DFT results

lanthanum copper antimonide (LaCu₃Sb₂) [P4/nmm] by r²SCAN+rVV10 -> density 7.64 g/cm³, energy above competing phases 177 meV/atom, cohesive energy 4.09 eV/atom, states at Fermi level 0.41 per eV per atom
Ba2Ge2Bi [P63/mmc] by DFT (r2SCAN) -> density 6.22 g/cm³, energy above competing phases 164 meV/atom, cohesive energy 3.48 eV/atom, states at Fermi level 0.42 per eV per atom